First-principles data

Formula & Symmetry & Functional & Result \\
\hline
BiScO$_3$ (bismuth scandate) & R$\bar{3}$ & DFT-r2SCAN & electrons per atom (filled shells, O 2p) 5.0; band centre from the valence band top (filled shells, O 2p) -2.75 eV \\
ordered SrCu$_2$Ge$_{0.5}$Si$_{1.5}$ & P$\bar{4}$m2 & DFT-r2SCAN & electrons per atom (filled shells, Cu 3d) 9.7; band centre from the Fermi level (filled shells, Cu 3d) -3.51 eV; electrons per atom (filled shells, Ge 4s) 1.6; band centre from the Fermi level (filled shells, Ge 4s) -8.50 eV; electrons per atom (filled shells, Ge 4p) 3.2; band centre from the Fermi level (filled shells, Ge 4p) -3.27 eV \\
ZrAl$_2$Ge$_2$ & Cmcm & DFT-r2SCAN & electrons per atom (filled shells, Zr 4d) 3.2; band centre from the Fermi level (filled shells, Zr 4d) -2.47 eV; electrons per atom (filled shells, Al 3p) 2.0; band centre from the Fermi level (filled shells, Al 3p) -4.69 eV; electrons per atom (filled shells, Ge 4s) 1.4; band centre from the Fermi level (filled shells, Ge 4s) -8.62 eV \\
Cs$_3$NpO$_4$(OH)$_2$·3H$_2$O & C2/c & DFT-r2SCAN & electrons per atom (filled shells, O 2p) 4.8; band centre from the valence band top (filled shells, O 2p) -2.47 eV; electrons per atom (filled shells, H 1s) 0.4; band centre from the valence band top (filled shells, H 1s) -6.59 eV \\